compound & symmetry & functional & remark & highest phonon wavenumber at q = 0 (without LO–TO splitting) [cm^-1] \\
\hline
rhombohedral Rh2AgSn4 & R-3m, #166 & PET-MAD-S 1.6 (machine-learned potential) & without LO-TO splitting & 187 \\